low-density a-InGaZnO4 (ρ = 5.24 g/cm³), O atom (neighbours Ga at 1.81 Å (which has 4 O), Ga at 1.87 Å (4 O), In at 2.23 Å (6 O)), pristine, quenched model 3 by LAK ΔSCF on r²SCAN geometries (remark: not checked against measurements; a learned potential made the glass) → O 1s core-level shift (CLS) from the mean O binding energy in the pristine film 0.19 eV
clean TiN(100), reaction [C4H7O]* + Mo(NtBu)2(NMe2)2 → NMe2* + [C4H7O]Mo(NtBu)2(NMe2)* (Mo(NtBu)2(NMe2)2 = bis(tert-butylimido)bis(dimethylamido)molybdenum) at a full inhibitor layer of butanal (bound by butanal → C4H7O* + ½ H2; 5.6 per nm²), 1.78 nm² periodic slab model by r²SCAN+rVV10 (remark: not checked against measurements; from a constrained structure, not a true saddle) → saddle-point energy relative to the isolated reactants 5.05 eV
Cl-covered Si(110), reaction SiH2(g) + Cl* → SiH2Cl* (insertion in a surface bond) at a surface Si atom, 1.25 nm² cell by transition-state theory on HSE06-D3(BJ)//r²SCAN+rVV10 (remark: not checked against measurements; includes the strain of a crowded layer) → common logarithm of the rate constant in s⁻¹ for the adsorbed reactant to cross the barrier at 400 °C 8.4, common logarithm of the rate constant in s⁻¹ for the adsorbed reactant to cross the barrier at 600 °C 9.1, common logarithm of the rate constant in s⁻¹ for the adsorbed reactant to cross the barrier at 800 °C 9.5, common logarithm of the rate constant in s⁻¹ for the adsorbed reactant to cross the barrier at 1000 °C 9.8
Pca2₁ HfO2, ε_biax = -3%, (011) film, monodomain, axes: 1 long, 3 along P (P = 0 in fluorite) by r²SCAN+rVV10 (remark: not checked against measurements) → piezoelectric charge constant d33,f of a clamped film, perpendicular to the film plane -0.36 pm/V
low quartz (silica), Au at an interstitial site by DD-RSH-CAM (remark: a lower state may be missing; the carriers may be the host's own; a charge may not be stable; this method missed its lab check) → highest stable charge state 3 e
helium–chromium neutral-atom pair in isolation, most stable electronic state found by scalar-relativistic r²SCAN → splitting between the two lowest-energy electron configurations found (R = 0.6 Å) 0.17 eV, splitting between the two lowest-energy electron configurations found (R = 0.7 Å) 0.19 eV, splitting between the two lowest-energy electron configurations found (R = 0.8 Å) 0.65 eV, splitting between the two lowest-energy electron configurations found (R = 0.9 Å) 0.93 eV, splitting between the two lowest-energy electron configurations found (R = 1 Å) 0.68 eV, splitting between the two lowest-energy electron configurations found (R = 1.1 Å) 0.32 eV
cluster of 5 Mo atoms on Ir(111), lowest-energy isomer identified, without surface reaction by RPBE (remark: the same calculation in r2SCAN+rVV10 missed its lab check; rests on an intact structure that is metastable against reacting with the surface) → ΔE for detaching one adatom to infinite separation on the surface 0.54 eV
one H sitting in an O vacancy of amorphous In-Zn oxide having In:Zn = 2:1, charge: +1, H–In bonds: 1.87 Å and 1.99 Å, nearest O to H: 2.45 Å by r²SCAN (remark: a learned potential made the glass; this method's wavenumbers just missed their lab check) → wavenumber of the stiffest harmonic H mode 1543 cm⁻¹, Bader net charge on hydrogen -0.48 e
WSi2 (tungsten disilicide) (I4/mmm), carbon atoms inserted at random interstitial positions, c = 3.2/100 per lattice site by PBEsol (remark: the interstitials may not be on their most stable site) → closest C···C contact 2.71 angstrom, closest C···W contact 2.02 angstrom, closest C···Si contact 1.82 angstrom, closest W···W contact 3.07 angstrom, closest W···Si contact 2.44 angstrom, closest Si···Si contact 2.46 angstrom
gaseous Sn(allyl)Cl3⁺, doublet, rearranged, cation of: (allyl)trichlorotin by ωB97X-D3(BJ) → Sn partial atomic charge (Hirshfeld) 0.65 e, Hirshfeld atomic charge of each Cl -0.05 e, spin population (Hirshfeld) of the tin atom 0.09, Hirshfeld spin on each Cl 0.04
AlH3Cl* → AlH3* + Cl* on Mo(110) by r²SCAN+rVV10//rev-vdW-DF2 (remark: the same calculation in rev-vdW-DF2 missed its lab check; a bond is so stretched that an adsorbate may be little more than its pieces) → intrinsic activation energy of the surface step, from the adsorbed reactant 0.33 eV
NbAs (niobium arsenide) (I41md), unsupported (112) film with a thickness of 0.45 nm, made, 4 atomic layers thick, inequivalent surfaces, Nb termination on top by PBEsol + non-self-consistent spin-orbit coupling on rescaled r²SCAN geometries → N(E_F) (with broadening, E_F within the gap) 0.0934 states/(eV atom)